Computed values

* amorphous In-Ga-Zn-O (In:Ga:Zn = 1:3:6), O atom (bonded to 2 Ga and 1 Zn at 1.84 to 1.95 Å) (the higher in coupling of 2 such), quenched, defect-free, sample ID 8: LAK on r²SCAN geometries (remark: such values missed their lab check; a learned potential made the glass) ¹⁷O quadrupole coupling constant (C_Q) 4.29 MHz
* amorphous In-Ga-Zn-O (In:Ga:Zn = 4:1:1), O atom (bonded to 2 In and 1 Zn at 1.98 to 2.13 Å), quenched, defect-free, sample ID 5: LAK on r²SCAN geometries (remark: such values missed their lab check; a learned potential made the glass) ¹⁷O quadrupole coupling constant (C_Q) 2.66 MHz
* amorphous In-Ga-Zn-O (In:Ga:Zn = 3:1:1), O atom (bonded to 2 In and 2 Zn at 1.99 to 2.14 Å), quenched, defect-free, sample ID 7: r²SCAN with semicore states (remark: such values missed their lab check; a learned potential made the glass; the sign means little, as η is near 1) ¹⁷O quadrupole coupling constant (C_Q) 2.47 MHz
* amorphous In-Ga oxide (In:Ga = 2:1), O atom (bonded to 4 In; 3.30 Å from the defect) at interstitial H (charge -1; as H on metal; nearest metals In at 1.9 Å, In at 1.9 Å, Ga at 2.6 Å, In at 3.2 Å and Ga at 3.3 Å): LAK on r²SCAN geometries (remark: such values missed their lab check; a learned potential made the glass; usually not the lowest form at this charge; includes a lasting rearrangement of the glass; the sign means little, as η is near 1) ¹⁷O quadrupole coupling constant (C_Q) -2.30 MHz
* amorphous ternary oxide containing gallium and zinc in a mole ratio of 5 to 1, O atom (bonded to 3 Ga; 3.27 Å from the defect) at interstitial H (charge +1; as a hydroxyl; nearest metals Ga at 2.3 Å, Ga at 2.4 Å, Ga at 2.7 Å, Ga at 2.9 Å and Ga at 3.0 Å): DFT-r2SCAN (remark: such values missed their lab check; a learned potential made the glass) ¹⁷O quadrupole coupling constant (C_Q) 5.77 MHz, η (EFG) 0.55
* amorphous ternary oxide containing indium and zinc in a mole ratio of 5 to 1, O atom (bonded to 3 In; 3.77 Å from the defect) at an O vacancy (charge 0; the missing O was bonded to 3 In; nearest metals In at 1.8 Å, In at 1.9 Å, In at 2.4 Å, Zn at 3.0 Å and In at 3.8 Å): DFT-r2SCAN (remark: such values missed their lab check; a learned potential made the glass) ¹⁷O quadrupole coupling constant (C_Q) 4.28 MHz, η (EFG) 0.51
* amorphous ternary oxide containing indium and zinc in a mole ratio of 2 to 1, O atom (bonded to 3 In; 2.59 Å from the defect) at an O vacancy holding two H (charge 0; as two H on metals; the missing O was bonded to 4 In; nearest metals In at 1.7 Å, In at 2.4 Å, In at 2.4 Å, In at 2.8 Å and Zn at 3.7 Å): HSE06 on r²SCAN geometries (remark: such values missed their lab check; a learned potential made the glass; includes a lasting rearrangement of the glass) ¹⁷O quadrupole coupling constant (C_Q) 4.65 MHz
* a-InGaZnO4 at a low density of 5.24 g/cm³, O atom (bonded to 2 Ga and 1 Zn; 3.08 Å from the defect) at interstitial H (charge +1; as a hydroxyl; nearest metals Zn at 2.5 Å, Zn at 2.6 Å, Ga at 3.3 Å, Zn at 3.4 Å and In at 3.4 Å): LAK on r²SCAN geometries (remark: such values missed their lab check; a learned potential made the glass; includes a lasting rearrangement of the glass) ¹⁷O quadrupole coupling constant (C_Q) 5.28 MHz
* amorphous In-Ga oxide (In:Ga = 1:5), O atom (bonded to 3 In and 1 Ga; 3.41 Å from the defect) at an O vacancy (charge +2; the missing O was bonded to 1 In and 2 Ga; nearest metals In at 2.3 Å, Ga at 2.5 Å, Ga at 2.9 Å, Ga at 3.1 Å and Ga at 3.3 Å): LAK on r²SCAN geometries (remark: such values missed their lab check; a learned potential made the glass; includes a lasting rearrangement of the glass) ¹⁷O quadrupole coupling constant (C_Q) 1.80 MHz
* amorphous ternary oxide containing gallium and zinc in a mole ratio of 2 to 1, O atom (bonded to 2 Ga and 1 Zn; 3.02 Å from the defect) at an O vacancy with one H 3.4 Å away (charge +1; as H on metal; the missing O was bonded to 2 Ga and 1 Zn; the metals nearest to the vacant site are Ga at 1.7 Å, Ga at 2.0 Å, Zn at 2.1 Å, Ga at 3.3 Å and Zn at 3.4 Å): LAK on r²SCAN geometries (remark: such values missed their lab check; a learned potential made the glass) ¹⁷O quadrupole coupling constant (C_Q) 4.51 MHz
* amorphous ternary oxide containing indium and gallium in a mole ratio of 1 to 2, O atom (bonded to 2 In and 1 Ga; 3.24 Å from the defect) at an O vacancy (charge +2; the missing O was bonded to 1 In and 3 Ga; nearest metals Ga at 1.8 Å, Ga at 2.3 Å, In at 2.8 Å, Ga at 3.2 Å and Ga at 3.5 Å): LAK on r²SCAN geometries (remark: such values missed their lab check; a learned potential made the glass) ¹⁷O quadrupole coupling constant (C_Q) 5.79 MHz
* amorphous ternary oxide containing indium and zinc in a mole ratio of 1 to 3, O atom (bonded to 3 In and 1 Zn; 3.30 Å from the defect) at an O vacancy (charge +2; the missing O was bonded to 2 In and 2 Zn; nearest metals In at 2.4 Å, In at 2.5 Å, Zn at 2.5 Å, Zn at 2.9 Å and Zn at 2.9 Å): DFT-r2SCAN (remark: such values missed their lab check; a learned potential made the glass) ¹⁷O quadrupole coupling constant (C_Q) 2.73 MHz, η (EFG) 0.80
* In2O3 in the amorphous phase, O atom (bonded to 3 In; 2.82 Å from the defect) at an O vacancy (charge +2; the missing O was bonded to 4 In; nearest metals In at 2.2 Å, In at 2.6 Å, In at 2.7 Å, In at 2.8 Å and In at 3.6 Å): LAK on r²SCAN geometries (remark: such values missed their lab check; a learned potential made the glass; includes a lasting rearrangement of the glass) ¹⁷O quadrupole coupling constant (C_Q) 6.11 MHz
* amorphous In-Ga-Zn-O (In:Ga:Zn = 2:1:3), O atom (bonded to 2 In and 1 Ga at 1.83 to 2.15 Å), quenched, defect-free, sample ID 5: r²SCAN with semicore states (remark: such values missed their lab check; a learned potential made the glass) ¹⁷O quadrupole coupling constant (C_Q) 3.30 MHz
* amorphous In-Ga-Zn-O (In:Ga:Zn = 1:4:1), O atom (bonded to 3 Ga; 2.68 Å from the defect) (the higher in coupling of 2 such) at an O vacancy holding one H (charge +1; as H on metal; the missing O was bonded to 1 In and 2 Ga; nearest metals Ga at 1.8 Å, Ga at 1.9 Å, In at 2.4 Å, Ga at 3.2 Å and Ga at 3.5 Å): LAK on r²SCAN geometries (remark: such values missed their lab check; a learned potential made the glass) ¹⁷O quadrupole coupling constant (C_Q) 5.70 MHz
* amorphous ternary oxide containing gallium and zinc in a mole ratio of 1 to 5, O atom (bonded to 1 Ga and 3 Zn; 2.60 Å from the defect) at an O vacancy holding one H (charge +1; as H on metal; the missing O was bonded to 1 Ga and 3 Zn; nearest metals Zn at 1.9 Å, Ga at 2.0 Å, Zn at 2.0 Å, Zn at 2.4 Å and Zn at 3.1 Å): HSE06 on r²SCAN geometries (remark: such values missed their lab check; a learned potential made the glass) ¹⁷O quadrupole coupling constant (C_Q) 3.44 MHz